Computed values

At the B3LYP-D4/C-PCM with no outer waters level, [Ta(C₆H₆O₇)(OH)₃(H₂O)](aq) (distorted octahedral, singlet, ligand bound by 1 alcohol O and 1 carboxyl O, protonated at carboxyl O ×2; ligand, in any protonation state: citrate) shows a bond length from Ta to the ligand's alcohol O of 1.996 Å, a Ta–O(carboxyl) bond length of 2.110 Å, a shortest bond distance r(Ta–OH) of 1.915 Å, a longest Ta–O(hydroxo) distance of 1.920 Å and a Ta–OH₂ distance of 2.255 Å.